Within PET-OMAD-S (machine-learned potential), wurtzite MgO (space group P63mc) is found to have an energy relative to the P42/mnm structure of -29.98 meV/atom. Within r2SCAN, orthorhombic VS₂ (space group Pnnm, #58) (remark: doubtful: it includes the strain energy of another functional's geometry) is found to have an energy relative to the P42/mnm structure of -86.33 meV/atom. Within Tersoff (force field), cubic BeO (space group F4̄3m, #216) is found to have an energy relative to the P42/mnm structure of -162.8 meV/atom. Within r2SCAN, cubic Ta (space group Fm3̄m, #225) (remark: doubtful: it includes the strain energy of another functional's geometry) is found to have an energy relative to the P42/mnm structure of 248.8 meV/atom.